DFT results

With PET-MAD-S 1.6 (machine-learned potential), we obtain for Ru5Cu (#189) a lowest optical phonon at the zone centre (negative if imaginary) of 163.6 cm⁻¹.

With MACE-MPA-0 (machine-learned potential), we obtain for Si5C3 (#160) (-2% uniaxial strain along [0001]) a lowest optical phonon at the zone centre (negative if imaginary) of 93.52 cm⁻¹.